{"formula": "bare Ta(110)", "case": "surface Ta atom (bonded to H and 10 Ta; 0.1 Å below the adsorbate-free surface's top heavy atom) beside reacted AlMe3 (split into C2H5Al (on Ta), H (on Ta) and CH3 (on Ta)), coverage 0.81 per nm²", "xc": "RPBE ΔSCF on r2SCAN+rVV10 geometries", "remark": "its lab check passed, but had no case like this; other products may be lower", "Ta 4f7/2 core-level binding energy relative to EF (calibrated against one experimental peak) [eV]": 21.85, "ΔBE(Ta 4f7/2) vs. the substrate peak [eV]": 0.29}